DFT results

Compound & Symmetry & System & Theory & Remark & Result \\
\hline
monoclinic zirconium dioxide & - & chlorine-on-oxygen substitution paired with a tantalum-on-zirconium substitution (ClO–TaZr), charge 0, spin 1, on the O site with 3 Zr at a mean 2.09 Å, about C1 symmetry, nucleus: Zr with 6 O at 2.03 to 2.26 Å and 1 Cl at 2.61 Å, 3.63 Å from the atom with the most spin & HSE & not checked against measurements; the sign means little, as η is near 1 & ⁹¹Zr nuclear quadrupole coupling constant (NQCC) -36.3 MHz; η$_{Q}$ 0.94 \\
β-gallium(III) oxide & - & calcium-on-gallium substitution paired with a zirconium-on-gallium substitution (CaGa–ZrGa), charge +1, spin 1/2, on the Ga site with 6 O at a mean 2.00 Å and the Ga site with 6 O at a mean 2.00 Å, about C1 symmetry, nucleus: Zr with 6 O at 1.96 to 2.18 Å, part of the defect, 5.15 Å from the atom with the most spin & DD-PBE0 on HSE06 geometries & - & ⁹¹Zr nuclear quadrupole coupling constant (NQCC) 12.2 MHz; Voronoi atomic spin population ρ 0.000 electrons \\
HZO & #7 & lanthanum-on-hafnium substitution paired with a tantalum-on-hafnium substitution (LaHf–TaHf), polar orthorhombic phase, Hf and Zr in alternate (001) planes, charge +1, spin 1/2, about C1 symmetry, nucleus: Zr with 7 O at 2.01 to 2.33 Å, 2.1 Å from the atom with the most spin & r2SCAN on HSE06 geometries & a lower, rearranged state exists & ⁹¹Zr nuclear quadrupole coupling constant (NQCC) -19.2 MHz; Voronoi atomic spin population ρ -0.011 electrons \\
ZrSiO4 & I41/amd & F on O's site next to interstitial H, charge -1, spin 1/2, about C1 symmetry, nucleus: Zr with 7 O at 2.19 to 2.35 Å and 1 F at 2.30 Å, with the most spin & r2SCAN on HSE06 geometries & not checked against measurements & ⁹¹Zr nuclear quadrupole coupling constant (NQCC) -39.9 MHz \\